First-principles data

Crystal; Theory; Remark; Dissociation energy at 0 K [eV]
the gas-phase dissociation TaF2(NH2)⁻ → TaF2 + NH2⁻; ωB97M-V//ωB97X-D3(BJ); "not checked against measurements; a ground state's spin is unsure"; 4.49